Simulation summary

crystal	system	method	remark	result
tetragonal ZrAl3(001)/cubic CaSe(100) interface	-	r2SCAN+rVV10	this method failed a lab check: work of separation	work of separation W_sep 1.37 J m⁻²
GaAs0.5625P0.4375/In0.75Al0.25P on GaAs(001)	-	HSE06+SOC	-	E_c(In0.75Al0.25P) - E_c(GaAs0.5625P0.4375) -0.042 eV; E_v(GaAs0.5625P0.4375) - E_v(In0.75Al0.25P) 0.372 eV; calculated band gap of GaAs0.5625P0.4375 1.672 eV; calculated band gap of In0.75Al0.25P 2.002 eV
α-Li2O(111)/rhombohedral AgScO2(0001) interface	-	r2SCAN+rVV10	-	work of separation W_sep 1.19 J m⁻²; shortest interatomic distance across the interface 2.11 Å; interface dipole potential -0.07 eV
Cmcm BaPd(010) on Pnma SrCaGe(001)	-	r2SCAN+rVV10 with HSE06 band edges	this method failed a lab check: a barrier's change between two metals on one substrate	φ_Bn 0.46 eV; φ_Bp 0.40 eV
a-Zr0.7Y0.3O1.85/Si interface	-	r²SCAN	a learned potential made the glass; this method failed its lab check	density ρ of the insulating film 5.162 g/cm3; insulator ε_∞ 4.233
a-HfO2 covered by BeNb	-	r²SCAN	a learned potential made the glass; this method failed a lab check: effective work function on HfO₂	effective work function (EWF) 3.612 eV
Al(001) contact on Si(001) with interfacial Si replaced by Sb	1.69×10¹⁴ per cm²	HSE	a lone dopant may differ; an idealized interface; the same calculation in r2SCAN failed its lab check	ΔSBH for electrons (doped − undoped) -0.19 eV
iridium in gold at 700 K	-	r²SCAN	-	free energy change per solute atom on segregation from the bulk to grain boundaries -0.071 eV; E_seg at the most stable site 0.026 eV; misfit volume ΔV -3.824 Å^3
P63/mcm Sc5Si3(10-10) on R-3m AgScO2(0001)	-	r2SCAN+rVV10	-	shortest interatomic distance across the interface 1.96 Å; interface dipole potential 1.22 eV
Al0.375In0.625As/In0.4375Ga0.5625As0.875P0.125 heterojunction, strained to InP (001)	-	HSE06+SOC	-	E_c(In0.4375Ga0.5625As0.875P0.125) - E_c(Al0.375In0.625As) -0.267 eV; E_v(Al0.375In0.625As) - E_v(In0.4375Ga0.5625As0.875P0.125) -0.161 eV; calculated band gap of Al0.375In0.625As 1.149 eV; calculated band gap of In0.4375Ga0.5625As0.875P0.125 0.720 eV
Zn0.0625Mg0.9375S0.0625Se0.9375/InP heterojunction, strained to InP (110)	-	HSE06+SOC	this method failed a lab check: barrier for electrons	E_c(InP) - E_c(Zn0.0625Mg0.9375S0.0625Se0.9375) -0.716 eV
cubic LaRh2(110)/cubic TiW(110) [bcc (110)] interface	-	r2SCAN+rVV10	-	work of separation W_sep 4.40 J m⁻²; shortest interatomic distance across the interface 2.30 Å; ΔΦ (LaRh2 relative to TiW) -0.74 eV
a-SiO2 covered by PtV	-	r²SCAN	a learned potential made the glass	effective work function (EWF) 4.489 eV; Φ_m of the separated electrode 4.463 eV; unrelaxed work of adhesion 1.196 J m⁻²
a-HfO2 covered by MoZn	-	r²SCAN	a learned potential made the glass; this method failed a lab check: effective work function on HfO₂	effective work function (EWF) 3.866 eV
PdTe2/GaAs(001)	-	r²SCAN	-	interface energy E_int 0.37 J m⁻²
cubic CdSe(110)/orthorhombic BaCl2(100)	-	r2SCAN+rVV10 with HSE06 band edges	-	E_v(CdSe) - E_v(BaCl2) 2.56 eV; E_c(CdSe) - E_c(BaCl2) -2.30 eV